Calculated properties

PET-MAD (a learned potential) run on O2 on Re(0001) at -4.9% strain, with oxygen at 1/2 ML finished: O2 dissociation barrier = 0.00 eV, O2 dissociative adsorption energy = -7.52 eV
PET-MAD (a learned potential) run on Σ11(113) GB in Cu with two C interstitials (sites 2 and 3) finished: segregation energy per defect = 0.216 eV, boundary energy = 0.996 J/m², excess volume = 1.17 Å
PET-MAD (a learned potential, unrelaxed) run on Al in a void of the film (site 2, with 1 Mo and 5 Si as neighbours) at a contact of amorphous Mo0.33Si0.67 on Si, sample 3 finished: segregation energy from the bulk = 0.102 eV
PET-MAD (a learned potential) run on a (10-13) grain boundary in Ru, second form, with S in hole 1 and S for its roomy atom finished: segregation energy per defect = -0.571 eV, boundary energy = 0.0956 J/m², excess volume = 1.10 Å
DFT (r2SCAN) run on a Σ11(113) grain boundary in Cu with Si in hole 1 finished: segregation energy per defect = 0.123 eV, boundary energy = 0.543 J/m², excess volume = 1.23 Å, specific resistance = 0.3877 fΩ m²
DFT (r2SCAN) run on Σ7(123) molybdenum grain boundary containing an interstitial sulfur impurity at site 1 finished: segregation energy per defect = -2.78 eV, boundary energy = -0.372 J/m², excess volume = 0.745 Å, specific resistance = 1.012 fΩ m²
PET-MAD (a learned potential) run on O2 on a one-atom-thick Re overlayer on Os(0001) (strained by -4.8%, O adatoms at 3/4 ML) finished: O2 dissociation barrier = 0.00 eV, O2 dissociative adsorption energy = -6.62 eV
HSE06 (VASP, on a learned potential's structure) run on oxygen diffusion via O–Si⁴⁺–O around site 79 of amorphous SiO2 model A (Si–O–Si bond angles of 137° and 138°) finished: energy change in the hop = -0.113 eV, migration barrier = 2.72 eV
PET-OMATPES (a learned potential) run on Co Σ19(331) GB with F substituting for Co at the open site finished: segregation energy per defect = -2.54 eV, boundary energy = -1.65 J/m², excess volume = 0.905 Å
PET-MAD (a learned potential, unrelaxed) run on substitutional Ga on Si site 1 (2 Ge and 2 Si neighbors) in layer 3 of the a-Ti0.50(Si,Ge)0.50/Si0.5Ge0.5 interface (sample 3) finished: segregation energy from the bulk = 0.0643 eV
PET-MAD (a learned potential) run on Si hopping along Si⁰-Si²⁺-O at a rough Si(001)/SiO2 interface (entry 26: Si-Si 2.38 Å, Si-O-Si 142°) at +4.0% strain finished: formation energy relative to the atom in crystalline Si = 1.74 eV, energy change in the hop = 0.297 eV
CCSD(T) at the basis limit run on oxidative addition of the H3C–SnH3 bond to SiHCl finished: insertion barrier = 41.70 kJ/mol, reaction energy = -231.71 kJ/mol, singlet-triplet gap of the attacker = 148.18 kJ/mol
PET-MAD (a learned potential, unrelaxed) run on B-doped a-Ti0.50Si0.50/Si contact (sample 10, dopant on Si site 3 in the film, coordination 4 Ti + 1 Si) finished: segregation energy from the bulk = -0.102 eV
HSE06 (our DFT code, unrelaxed) run on substitutional phosphorus on silicon site 1 of the film, surrounded by 2 Ge and 2 Si atoms, in sample 11 of an amorphous Ti0.50(Si,Ge)0.50 contact to Si0.5Ge0.5 finished: segregation energy from the bulk = -0.989 eV, shift of the electron barrier = -0.155 eV
PET-MAD (a learned potential, unrelaxed) run on C for Si in plane 1 (site 1, with 3 Ti, 2 Ge and 1 Si as neighbours) at a contact of amorphous Ti0.62(Si,Ge)0.38 on Si0.5Ge0.5, sample 3 finished: segregation energy from the bulk = 0.0851 eV
OrbMol (a learned potential, on PBE0 structures) run on compound HF2Si–OH finished: Si-O bond energy = 5.895 eV, reaction energy with a CF radical = -2.108 eV
LDA (CP2K, on a learned potential's structure) run on Σ13(510) iridium grain boundary finished: specific resistance = 0.5652 fΩ m²
a tunnelling model on r2SCAN (VASP, relaxed, force limit: 0.01) run on substitutional arsenic dopant at the amorphous-Ti0.50Si0.50-on-Si contact (wide sample 1, atomic layer 1, Si site 4, neighbouring atoms: 3 Ti and 3 Si) finished: log10 of the contact resistivity in Ω cm² = -9.37
PET-MAD (a learned potential) run on Ru (10-13) GB with interstitial C (site 1) and a host vacancy (loose site) finished: segregation energy per defect = -0.277 eV, boundary energy = 1.85 J/m², excess volume = 0.601 Å
HSE06 (VASP) run on O2/W(110) system at 3/4 ML O precoverage finished: O2 dissociation barrier = 0.14 eV, O2 dissociative adsorption energy = -7.18 eV, work function before O2 arrives = 6.03 eV
a tunnelling model on r2SCAN (VASP, relaxed) run on Sb for Si in plane 4 (site 1, with 2 Ge and 2 Si as neighbours) at a contact of amorphous Ti0.50(Si,Ge)0.50 on Si0.5Ge0.5, wide sample 3 finished: log10 of the contact resistivity in Ω cm² = -9.27
MP2 (PySCF) run on AlH insertion into ClH2Si-I finished: binding energy of the complex = 35.38 kJ/mol, insertion barrier = 6.52 kJ/mol, reaction energy = -187.51 kJ/mol
OrbMol (a learned potential, on PBE0 structures) run on oxidative addition of the H3Si–SiH3 bond to P(OH) finished: insertion barrier = 37.00 kJ/mol, reaction energy = -242.68 kJ/mol, singlet-triplet gap of the attacker = -30.67 kJ/mol
r2SCAN (VASP, relaxed) run on substitutional selenium dopant at the amorphous-Ti0.50Si0.50-on-Si contact (wide sample 1, atomic layer 3, Si site 8, neighbouring atoms: 1 Ti and 4 Si) finished: segregation energy from the bulk = -1.35 eV, shift of the electron barrier = -0.136 eV, volume added by the dopant = -0.800 Å³
kinetic Monte Carlo on PET-MAD (a learned potential) run on chemisorbed O on 1 ML Pd/Ru(0001) after dosing 300 L of O2 at 600 K finished: oxygen coverage = 0.34 ML
DFT (r2SCAN) run on Al for Ge in plane 1 (site 2, with 3 Ti, 2 Ge and 1 Si as neighbours) at a contact of amorphous Ti0.50(Si,Ge)0.50 on Si0.5Ge0.5, sample 10 finished: volume added by the dopant = -1.35 Å³, energy left once the dopant is taken out = 0.0010 eV, volume change left once the dopant is taken out, in size = 0.23 Å³
r2SCAN (VASP) run on atomic oxygen on the Re monolayer supported on Pd/Pt(111) finished: O adsorption energy at 1/4 ML = -3.74 eV, O adsorption energy from 1/4 to 1/2 ML = -3.49 eV
r2SCAN (VASP, relaxed) run on Al-on-Si defect in atomic layer 3 (site 1, next to 4 Si atoms) of the Si/amorphous Ti0.50Si0.50 junction, sample 4 finished: segregation energy from the bulk = -0.518 eV, shift of the electron barrier = 0.507 eV, volume added by the dopant = 1.21 Å³
r2SCAN (VASP, four layers) run on oxygen on Ru(0001) at +8% strain finished: O adsorption energy at 1/4 ML = -3.35 eV, O adsorption energy from 1/4 to 1/2 ML = -2.60 eV, O adsorption energy from 1/2 to 1 ML = -2.21 eV, change in work function at 1/4 ML = 0.30 eV, upright O vibration at 1/4 ML = 400 cm⁻¹
PET-MAD (a learned potential) run on a Σ3(112) grain boundary in W with P for its roomy atom finished: segregation energy per defect = -1.14 eV, excess volume = 1.00 Å
PET-MAD (a learned potential) run on Sb hopping along Si⁰-Si³⁺-O at a Si(110)/SiO2 interface, model A (entry 43: Si-Si 2.37 Å, Si-O-Si 145°) at +5.0% strain finished: energy change in the hop = 1.52 eV, migration barrier = 2.19 eV
PET-MAD (a learned potential) run on O* on strained Pt(111) (ε = +1%) finished: O adsorption energy at 1/4 ML = -2.18 eV, O adsorption energy from 1/4 to 1/2 ML = -1.55 eV, O adsorption energy from 1/2 to 1 ML = -0.459 eV, upright O vibration at 1/4 ML = 444 cm⁻¹